We ran HSE06 on a (1 0 0) slab of Ni₅Ga₂Sb (space group I4/mmm) (9.3 Å film) (remark: doubtful: the average over energy may be far from the value at the Fermi level itself, and can even change the other way) and found that its density of states within about 0.2 eV of the Fermi level is 0.351 states/eV per atom.
When neutral antisite nickel on the palladium sublattice (Ni_{Pd}) in FePtPdNi (space group I4̄m2) (32-atom cell) is calculated with r2SCAN+rVV10, the density of states within about 0.4 eV of the Fermi level is 0.734 states/eV per atom, the spin polarisation near the Fermi level is -62.19 %, the net spin moment of the cell is 39.41 μB and the largest spin moment on one atom is 3.427 μB.
We ran HSE06 on Ga substituting for Mn in a sheet of CaMnCl4 (1 in 6) and found that its ionization energy is 6.11 eV.
We ran r2SCAN on a (112̄0) slab of PtFeO₂ (space group R3̄m) (8.3 Å film) and found that its mean distance to the nearest neighbour is 1.958 Å, its distance between the film's outermost nuclei is 7.343 Å and its shortest distance between two atoms is 1.876 Å.
When Si substituting for Al in Y2Cu3Zn4Al (space group P-4m2) (1 in 4) is calculated with SOGGA11 (remark: doubtful: it includes the strain energy of another functional's geometry), the substitution energy is 0.14 eV.
When a neutral Ag vacancy in Pd2AgCuIn (space group R3m) (35-atom cell) is calculated with PBEsol+DMFT, the largest lasting moment of a d shell in the paramagnet is 0.027 μB and the largest instantaneous moment of a d shell is 0.641 μB.
We ran r2SCAN+D3(BJ) on Ti₂S₃Te (space group Pm) and found that its volume is 21.4 Å³/atom.
We ran HSEsol on a (110)-oriented slab of Pb₃S₂I₂ (about 12 Å thick (on the ordered crystal's own axes), with Sr for the outermost Pb) and found that its electron affinity is 3.79 eV.
When a (112̄0) slab of IrCo (space group P6̄m2) (6.6 Å film) is calculated with HSE06, the net magnetic moment is 1.44 μB/atom.
When a (112̄0) slab of Hf₂InC (space group R3m) (4.9 Å film) is calculated with vdW-DF (remark: doubtful: it includes the strain energy of another functional's geometry), the surface energy is 2.05 J/m2.
We ran r2SCAN-L on SnSiO₄ (space group P6₃) and found that its hole mass (harmonic mean over directions) is 3.093 m_e.
When a bromine-for-sulfur substitution (Br_{S}) (site 2 of 6) in Hg₂Zn₅S₆Te (space group R3m) (1 in 18) is calculated with r2SCAN, the lattice constant a is 3.979 Å, the lattice constant c is 70.23 Å, the mean distance from the doped site to its 4 nearest neighbours is 2.951 Å and the change in volume per atom is 1.706 %.
We ran LDA on a (0 0 1) slab of NaSO₂ (space group P2/c) (5.8 Å film) and found that its electron affinity is 1.80 eV.
When Li₂H₂Zn₂C₂SeO₇ (space group Pm) (middle pair) is calculated with HSE06, the shortest distance between the two Se atoms is 3.426 Å.
When a neutral chromium self-interstitial (Crᵢ) in K₃CrH₆ (space group Fm3̄m) (40-atom cell) is calculated with AM05 (remark: doubtful: the moment doesn't fit the electron count, so bands are partly filled on this k-mesh), the net spin moment of the cell is 17.4 μB and the largest spin moment on one atom is 3.890 μB.
When a (112̄0) slab of CaBi₂O₆ (space group P3̄1m) (8.3 Å film) is calculated with HSE06, the computed smallest direct gap is 2.333 eV.
When MnPt₃O₈ (space group R3̄m) is calculated with HSEsol (remark: not the ground state), the largest spin moment on one atom is 3.110 μB.
When the (001) surface of SrCrO4 (space group I41/a) (6.1 Å film) is calculated with HSE06, the surface energy is 0.34 J/m2.
When a neutral vacancy on the zinc sublattice (V_{Zn}) in Ca₂Pd₃Zn (space group R3̄m) (24-atom cell, from the pure elements) is calculated with optB88-vdW (remark: doubtful: it includes the strain energy of another functional's geometry), the formation energy is 1.70 eV.
We ran HSE06 on a (1 1 0) slab of PtHg (space group P4/mmm) (8.4 Å film) (remark: doubtful: it includes the strain energy of another functional's geometry) and found that its surface energy is 0.97 J/m2.
When the (001) surface of MnPd10 (space group C2/m) (11.8 Å film) is calculated with r2SCAN, the work function is 4.69 eV.
When a hafnium-for-titanium substitution (Hf_{Ti}) in TiNb₂Ga₄ (space group I4/mmm) (1 in 4) is calculated with r2SCAN+D3(BJ), the density of states within about 0.4 eV of the Fermi level is 0.349 states/eV per atom.
We ran r2SCAN-L on an antimony-for-tin substitution (Sb_{Sn}) in a sheet of NbSn₂S₆ (1 in 8) and found that its density of states within about 0.4 eV of the Fermi level is 0.207 states/eV per atom.
When a mercury-for-aluminum substitution (Hg_{Al}) (site 2 of 2) in D022 VAl₃ (space group I4/mmm) (1 in 27) is calculated with mBEEF, the density of states within about 0.4 eV of the Fermi level is 0.322 states/eV per atom.
We ran r2SCAN on RhCo₂Ni (space group I4/mmm) and found that its lattice constant a is 3.624 Å, its lattice constant c is 7.165 Å, its density is 9.864 g/cm³, its mean distance to the nearest neighbour is 2.548 Å and its shortest distance between two atoms is 2.548 Å.
When a neutral Ge vacancy (4-fold site) in Zr2Ge3SiN8 (space group Imm2) (28-atom cell, from the pure elements) is calculated with SCAN (remark: doubtful: it includes the strain energy of another functional's geometry), the formation energy is 6.70 eV.
When BaSrAl₄S₄Se₄ (space group C222) is calculated with WC, the volume is 25.6 Å³/atom.
When a (110)-oriented slab of Sc₄PdIn₃ (about 9 Å thick (on the ordered crystal's own axes), with Tl for the outermost In) is calculated with PBEsol, the work function is 3.76 eV.
When a (0 0 1) slab of Fe₃Co₂ (space group I4/mmm) (7.0 Å film) is calculated with BEEF-vdW, the work function is 4.19 eV.
We ran r2SCAN on a cadmium-for-bismuth substitution (Cd_{Bi}) in Sc₄GeCBi (space group P2₁/m) (1 in 4) and found that its lattice constant a is 6.237 Å, its lattice constant b is 6.246 Å, its lattice constant c is 7.935 Å, its mean distance from the doped site to its 9 nearest neighbours is 3.006 Å and its change in volume per atom is -0.517 %.
We ran HSE06 on a (1 0 1) slab of WPtAu (space group P4/nmm) (8.1 Å film) and found that its computed band gap is 0.00 eV.
We ran r2SCAN on a (1 0 0) slab of ScCoH₃ (space group Cmcm) (5.2 Å film) and found that its density of states within about 0.2 eV of the Fermi level is 0.203 states/eV per atom, its spin polarisation near the Fermi level is 23.33 % and its largest spin moment on one atom is 1.372 μB.